Si1 Ti1(100) surface (Cmmm), thickness t = 5.4 Å by DFT-LDA (remark: doubtful: it includes the strain energy of another functional's geometry) -> E_surf 1.97 J/m2
MoPt2-type VPt2(001) surface, thickness t = 8.4 Å by MEAM (force field) -> E_surf 2.90 J/m2
WC-type NbN (P-6m2), (11-20) surface, 7.4 Å film by DFT-LDA (remark: doubtful: it includes the strain energy of another functional's geometry) -> E_surf 3.32 J/m2
anatase TiO2(110) surface (I4_1/amd), thickness t = 6.7 Å by WC (remark: doubtful: it includes the strain energy of another functional's geometry) -> E_surf 1.34 J/m2 [observed: TiO2 (anatase, I41/amd): mean surface energy 0.7 J/m²]
rhombohedral Bi(11-20) surface, thickness t = 4.6 Å by DFT-LDA (remark: doubtful: it includes the strain energy of another functional's geometry) -> E_surf 0.41 J/m2 [observed: Bi (phase not stated): mean surface energy 0.55 J/m² (523 K, approximate value)]
Al1 In1 N6 Sc4(010) surface (C2/m), thickness t = 14.0 Å by DFT-LDA (remark: doubtful: it includes the strain energy of another functional's geometry) -> E_surf 2.93 J/m2
C2 Hf1 Si1(11-20) surface (P3m1), thickness t = 6.6 Å by DFT (PBE) -> E_surf 1.53 J/m2
Mo (Im-3m), (001) surface, 6.3 Å film by MEAM (force field) -> E_surf 2.95 J/m2 [observed: Mo (Im-3m): mean surface energy 1.96 J/m² (at melting point)]
S2 Sn1(001) surface (Fd-3m), thickness t = 10.5 Å by revPBE+D3 (remark: doubtful: it includes the strain energy of another functional's geometry) -> E_surf 0.48 J/m2
Cu1 S1(001) surface (Cmcm), thickness t = 13.2 Å by MACE-MPA-0 (machine-learned potential) -> E_surf 0.63 J/m2
PdNi2 (Immm), (010) surface, 3.5 Å film by PET-OMat-S (machine-learned potential) -> E_surf 1.93 J/m2
Cu3Au-type TaIr3(111) surface, thickness t = 9.1 Å by DFT (PBE) -> E_surf 2.65 J/m2
As1 Br2 K1 Sn2(11-20) surface (P-6m2), thickness t = 6.3 Å by PET-OMAD-S (machine-learned potential) -> E_surf 0.33 J/m2
GaAl2P3 (P3m1), (11-20) surface, 3.9 Å film by DFT (PBE) -> E_surf 0.66 J/m2
Al3 As2 Sb1(100) surface (Imm2), thickness t = 10.3 Å by DFT (PBE) (remark: doubtful: it includes the strain energy of another functional's geometry) -> E_surf 0.62 J/m2
Au1 In4(110) surface (Ccce), thickness t = 5.7 Å by SevenNet-0 (machine-learned potential) -> E_surf 0.27 J/m2
GeSc2Te4 (I-4m2), (100) surface, 5.8 Å film by MACE-MPA-0 (machine-learned potential) -> E_surf 0.13 J/m2
CuSe (P63/mmc), (10-10) surface, 13.4 Å film by DFT (PBEsol) -> E_surf 0.72 J/m2
Al1 Ga1 In2 O6(11-20) surface (R-3), thickness t = 5.3 Å by SevenNet-0+D3(BJ) (machine-learned potential) -> E_surf 0.99 J/m2
ScHgGaO4 (R3m), (11-20) surface, 5.0 Å film by DFT (PBE) (remark: doubtful: it includes the strain energy of another functional's geometry) -> E_surf 0.81 J/m2
Bi1 In2 Te3(10-10) surface (P-3m1), thickness t = 7.7 Å by DFT (PBE) (remark: doubtful: it includes the strain energy of another functional's geometry) -> E_surf 0.28 J/m2
Mg4 Se3 Te1(010) surface (Cm), thickness t = 8.6 Å by PET-OMat-S+D3(BJ) (machine-learned potential) -> E_surf 0.52 J/m2
InScO3 (C2/m), (100) surface, 17.2 Å film by MACE-MPA-0 (machine-learned potential) -> E_surf 0.88 J/m2
Mn2 Ru3(001) surface (Immm), thickness t = 13.3 Å by PET-OMat-S (machine-learned potential) (remark: not the ground state) -> E_surf 2.73 J/m2
hexagonal NbSi2(0001) surface, thickness t = 8.8 Å by DFT (PBEsol) -> E_surf 2.50 J/m2
Pb1 S1 Se1 Sn1(11-20) surface (R3m), thickness t = 8.5 Å by DFT (PBE) -> E_surf 0.17 J/m2
Cd3 Hg2 S4 Se1(11-20) surface (R3m), thickness t = 8.5 Å by DFT (PBE) -> E_surf 0.24 J/m2
As2 Ga1 In4 Sb3(11-20) surface (R3m), thickness t = 4.4 Å by DFT (PBEsol) -> E_surf 0.39 J/m2
Cd5 Hg1 Se3 Te3(010) surface (Cm), thickness t = 20.0 Å by DFT (PBE) (remark: doubtful: it includes the strain energy of another functional's geometry) -> E_surf 0.19 J/m2
In3PAsSb (Imm2), (100) surface, 6.5 Å film by LAK (remark: doubtful: it includes the strain energy of another functional's geometry) -> E_surf 0.57 J/m2
Co1 Ni2 Pt3(110) surface (P4/mmm), thickness t = 5.7 Å by DFT (PBEsol) -> E_surf 2.51 J/m2
C8 Cs1(10-10) surface (P6/mmm), thickness t = 4.3 Å by SevenNet-l3i5 (machine-learned potential) -> E_surf 2.08 J/m2